* AlSb (aluminium antimonide) (F-43m): phonons at Γ and the response to a field (r2SCAN) εs (AMSET input) 11.5, effective polar-mode energy Epo 41 meV
* Cu6HfTaTe7I (R3m), temperature: 300, bands: hse06, carriers: electrons, doping: 19: phonons at Γ and the response to a field (r2SCAN) εs (AMSET input) 8.2, effective polar-mode energy Epo 14 meV
* CuAsTeSe (P21/c), temperature: 600, bands: hse06, carriers: holes, doping: 19: phonons at Γ and the response to a field (r2SCAN) εs (AMSET input) 14.5, effective polar-mode energy Epo 18 meV
* Y3NTe3 (P21/c): phonons at Γ and the response to a field (r2SCAN+rVV10) εs (AMSET input) 18.2, effective polar-mode energy Epo 25 meV
* MgCd2Sb6 (F222), temperature: 600, bands: hse06, carriers: electrons, doping: 19: phonons at Γ and the response to a field (r2SCAN+rVV10) εs (AMSET input) 22.0, effective polar-mode energy Epo 11 meV
* NaAgSbAs (Pna21), temperature: 900, bands: hse06, carriers: electrons, doping: 19: phonons at Γ and the response to a field (r2SCAN) εs (AMSET input) 17.2, effective polar-mode energy Epo 13 meV
* Na2In2Sb7As (P21/m), temperature: 600, bands: hse06, carriers: electrons, doping: 19: phonons at Γ and the response to a field (r2SCAN) εs (AMSET input) 17.9, effective polar-mode energy Epo 12 meV
* Ag3AuIn2Ga2Te8 (P-4): phonons at Γ and the response to a field (r2SCAN+rVV10) εs (AMSET input) 13.9, effective polar-mode energy Epo 15 meV
* rutile germanium(IV) oxide: phonons at Γ and the response to a field (r2SCAN) εs (AMSET input) 12.9, effective polar-mode energy Epo 83 meV
* half-Heusler ZrPdPb (F-43m), temperature: 900, bands: hse06, carriers: electrons, doping: 19: phonons at Γ and the response to a field (r2SCAN) εs (AMSET input) 24.8, effective polar-mode energy Epo 25 meV
* omeiite (OsAs2), temperature: 300, bands: hse06, carriers: electrons, doping: 19: phonons at Γ and the response to a field (r2SCAN) εs (AMSET input) 29.6, effective polar-mode energy Epo 32 meV
* Cs2NiO4 (Pnma), temperature: 600, bands: hse06, carriers: holes, doping: 19: phonons at Γ and the response to a field (r2SCAN+U) εs (AMSET input) 7.8, effective polar-mode energy Epo 20 meV
* Cs2Pd3PtSe6 (R-3m), temperature: 300, carriers: electrons, doping: 19: phonons at Γ and the response to a field (r2SCAN+rVV10) εs (AMSET input) 10.7, effective polar-mode energy Epo 10 meV
* ScSe2 (C2/m): phonons at Γ and the response to a field (r2SCAN) εs (AMSET input) 17.9, effective polar-mode energy Epo 34 meV
* CuHgCdInTe4 (I-4), temperature: 600, bands: hse06, carriers: holes, doping: 19: phonons at Γ and the response to a field (r2SCAN) εs (AMSET input) 16.0, effective polar-mode energy Epo 13 meV
* Te8S (C2), temperature: 600, bands: hse06, carriers: holes, doping: 19: phonons at Γ and the response to a field (r2SCAN) εs (AMSET input) 21.7, effective polar-mode energy Epo 11 meV
* Au3Sn5P6 (I-43m), temperature: 600, bands: hse06, carriers: holes, doping: 19: phonons at Γ and the response to a field (r2SCAN+rVV10) εs (AMSET input) 26.6, effective polar-mode energy Epo 11 meV
* KNa3InGa3BiSb15 (Pm): phonons at Γ and the response to a field (r2SCAN+rVV10) εs (AMSET input) 18.0, effective polar-mode energy Epo 13 meV
* AuAlGeTe4 (I-4), temperature: 600, bands: hse06, carriers: holes, doping: 19: phonons at Γ and the response to a field (r2SCAN+rVV10) εs (AMSET input) 14.7, effective polar-mode energy Epo 22 meV
* Se2S (P2/c), temperature: 900, bands: hse06, carriers: electrons, doping: 19: phonons at Γ and the response to a field (r2SCAN) εs (AMSET input) 6.5, effective polar-mode energy Epo 12 meV
* Ag2CdSnTe4 (I-4), temperature: 600, bands: hse06, carriers: electrons, doping: 19: phonons at Γ and the response to a field (r2SCAN) εs (AMSET input) 13.7, effective polar-mode energy Epo 17 meV
* Ba3CeTe7 (Imm2), temperature: 600, bands: hse06, carriers: holes, doping: 19: phonons at Γ and the response to a field (r2SCAN+rVV10) εs (AMSET input) 17.2, effective polar-mode energy Epo 15 meV
* Ag3Cu8AuO6 (C2/m): phonons at Γ and the response to a field (r2SCAN+U) εs (AMSET input) 8.5, effective polar-mode energy Epo 17 meV
* AgCuHgSiTe4 (I-4), temperature: 600, bands: hse06, carriers: holes, doping: 19: phonons at Γ and the response to a field (r2SCAN) εs (AMSET input) 16.1, effective polar-mode energy Epo 10 meV